Within r2SCAN, tetragonal SnZnAu2S4 [I-42m] is found to have a mean atomic volume of 23 Å3/atom.

Within optB86b-vdW, C4H5BrAtN3 [P-1] (remark: doubtful: it includes the strain energy of another functional's geometry) is found to have a formation energy of -0.1 eV per atom.

tetragonal Fe2CoMn [P4/mmm] was studied in PBEsol+DMFT, where its largest local d moment surviving at long times in the paramagnet equals 1.765 μB and its maximum instantaneous local moment of a d shell equals 2.532 μB.

Within MACE-MPA-0 (machine-learned potential), orthorhombic AuAgPt2W2 [Imma] is found to have a mean atomic volume of 16 Å3/atom.

Hf2CoAl4 [Cm] (on the lattice of Ti2CoAl4) was studied in PBEsol, where its DOS within ~0.2 eV of EF equals 0.634 states/eV per atom.

rhombohedral VPbF6 [R-3m] was studied in revTPSS, where its maximum site-projected spin moment equals 0.933 μB.

Within HSE06, cubic Co3V [Pm-3m] (biaxially strained by +2.4% in the (001) plane) is found to have a DOS within ~0.2 eV of EF of 0.321 states/eV per atom and an average band velocity magnitude at EF of 4.975 10⁵ m/s.

orthorhombic Rh2Al2WNb [Imm2] (at the lattice parameters of NbWRu2Rh2) was studied in r2SCAN+rVV10, where its calculated band gap Eg equals 0.0 eV.

Within SCAN+rVV10, rhombohedral ordered LuTe0.5S0.5 [R-3m] is found to have a DOS within ~0.2 eV of EF of 0.313 states/eV per atom and an average band velocity magnitude at EF of 3.833 10⁵ m/s.

Within PBEsol+DMFT, orthorhombic NbInBr5 [Imma] is found to have a largest local d moment surviving at long times in the paramagnet of 0.868 μB, a maximum instantaneous local moment of a d shell of 1.727 μB and a QP mass enhancement of 1.823.

Within vdW-DF2, rhombohedral Al5Ga2Sb7 [R3m] (biaxially strained by +1% in the (0001) plane) is found to have a calculated min. direct gap of 0.306 eV.

orthorhombic MoTi2Ge2Si4 [C222] (biaxially strained by +1.5% in the (100) plane) was studied in r2SCAN, where its mean atomic volume equals 15 Å3/atom.

Within r2SCAN, orthorhombic Cu4Pd4La3 [Immm] (under uniaxial strain of +1.5% in the [100] direction, other dimensions fixed) is found to have a DOS within ~0.4 eV of EF of 0.427 states/eV per atom, a strain energy of 1.985 meV atom⁻¹ and a σ_uniaxial (tensile > 0) of 2.140 GPa.

Within rMS-RPBEl, rhombohedral Cu2Pt3Ir2 [R3m] is found to have a DOS within ~0.2 eV of EF of 1.067 states/eV per atom.

trigonal ordered AgGaSe1.75Te0.25 [P3m1] was studied in TASK, where its DOS within ~0.4 eV of EF equals 0.379 states/eV per atom.

Within HSE06, rhombohedral NiCoVSi3 [R3m] is found to have a lowest photon energy hν with α ≥ 10 μm⁻¹ of 1.551 eV, a spectral reflectance at 589 nm of 52.83 %, a n at 589 nm of 4.765, a k at 589 nm of 2.678, a n at 193 nm of 1.998 and a k at 193 nm of 2.632.